First-principles data

According to PBE, an Al₁₂Mo(001) slab (Im-3) (3.8 Å thick film) has a N(E) within ~0.2 eV of EF of 0.686 states/eV per atom.

According to PBE, an AsCeS(100) slab (P4/nmm) (5.9 Å thick film) has an average nearest-neighbour interatomic distance of 2.749 Å, a height difference between the highest and lowest nuclei in the film of 3.862 Å and a shortest interatomic distance of 2.714 Å.

At the PBE level, GeSn₇ (P-43m) shows a calculated density of 5.343 g/cc, an average nearest-neighbour interatomic distance of 2.789 Å, a unit-cell parameter a of 6.548 Å, an avg. distance from Sn to its 4 NNs of 2.850 Å and an avg. distance from Ge to its 4 NNs of 2.742 Å.

At the r2SCAN level, a Cd₂IP(11-20) slab (P3m1) (8.7 Å thick film) shows an average nearest-neighbour interatomic distance of 2.579 Å, a height difference between the highest and lowest nuclei in the film of 7.285 Å and a shortest interatomic distance of 2.434 Å.